Simulation summary

formula & case & theory & remark & result \\
\hline
aminated monoclinic HfO2(001), with 3.8 bridging NH2 and 3.8 bridging OH per nm² & C atom (in C5HF6O2; bonded to H and 2 C) of reacted hexafluoroacetylacetone (enol) (split into C5HF6O2 (on Hf) and H (on O)), coverage 0.95 per nm² & r2SCAN+rVV10 & the surface is metastable, as it has a lower form; other products may be lower & bond length C-H 1.08 Å; shortest bond length C-C 1.39 Å; longest bond length C-C 1.41 Å; height above the adsorbate-free surface's top heavy atom 3.2 Å \\
amorphous SiO$_2$ surface with OSiMe3 and OH densities of 2.1 and 2.1 nm⁻², respectively & C atom (in C4H8O; bonded to 3 H and C) of reacted butanal (turned into C5H11O (with CH3 from the slab, on Si)), coverage 0.69 per nm² & r2SCAN+rVV10 & one small patch, and a learned potential made the glass; the surface is metastable, as it has a lower form; other products may be lower & bond length C-H 1.09 Å; bond length C-C 1.52 Å; height above the adsorbate-free surface's top heavy atom 0.3 Å \\